Calculated properties

Formula; Space group; Case; Theory; Remark; Surface energy [J/m²]; lab value
orthorhombic Pb3Se2Te; Immm; (001) face, 6.6 Å film; DFT (LDA); doubtful: it includes the strain energy of another functional's geometry; 0.70; -
WGe2; I4/mmm; (001) surface, 12.3 Å film; r2SCAN+rVV10; doubtful: it includes the strain energy of another functional's geometry; 1.94; -
In2Al3Sb5; R3m; (11-20) surface, 4.5 Å film; PET-OMat-S (machine-learned potential); -; 0.37; -
trigonal CoPd; P-3m1; (10-10) face, 6.8 Å film; MEAM (force field); -; 1.76; -
pyrite palladium diselenide; -; (100) face, 6.2 Å film; DFT-PBEsol; -; 0.33; -
LiBaGaP2; I-4m2; (100) surface, 4.0 Å film; PBE+D3; doubtful: it includes the strain energy of another functional's geometry; 0.76; -
Nb; Im-3m; (001) surface, 13.2 Å film; rev-vdW-DF2; doubtful: it includes the strain energy of another functional's geometry; 2.58; Nb (Im-3m): mean surface energy 2.1 J/m² (high temperature, printed temperature unit doubtful)
low quartz (silicon(IV) oxide); -; (0001) face, 9.1 Å film; revTPSS; doubtful: it includes the strain energy of another functional's geometry; 2.35; SiO2 (quartz, P3121): mean surface energy 0.78 J/m² (powder)